Crystal  Space group  Theory  Remark  Calculated band gap [eV]
GaRhRuZr  F-43m  r2SCAN  -  0.00
Sr2C2At  C2/c  HSE06  -  0.00
TiMnLi4O6  C2  HSE06  -  4.07
Al2Fr2Sb2O7  P-3m1  HSE06  -  4.76
InNaK2I6  R3  r2SCAN+rVV10  -  1.96
La2Pd4SbP3  P-4m2  HSE06  -  0.00
K2Cd(SeCN)4·2H2O  C2/c  r2SCAN+rVV10  -  3.33
WNiMg2O6  R3  HSE06  -  4.13
AgMgIn2Te4  Fmm2  r2SCAN+rVV10  -  0.00
TiCu2Li2Te4  C2/m  HSE06  -  0.00
Ga3Cu4MgSr2  P-4m2  r2SCAN  -  0.00
Al5Co24  I-43m  r2SCAN  -  0.00
TiPd8Ge2  C2/m  r2SCAN  -  0.00
MgTlCs2Cl5  Immm  HSE06  -  5.33
BiDyK2S4  P2/m  HSE06  4f levels left out  2.85
ordered K0.5Na0.5BeF3  C2/c  HSE06  -  9.67
NbInSr2O6  P21/c  GW (G0W0@r2SCAN)  -  5.75
IrSbSe  Pca21  HSE06  -  1.55
Al2PtPdCa  P4/nmm  r2SCAN  -  0.00
HfTlLiCl6  P-31c  HSE06  -  4.32
HgCsF4  C2/c  HSE06  -  2.14
Gd2O2BrCl  P4mm  r2SCAN+rVV10  -  4.31
V2NpK3S6  C2/m  HSE06  -  0.38
InAgLa2S5  Cmc21  HSE06  -  2.25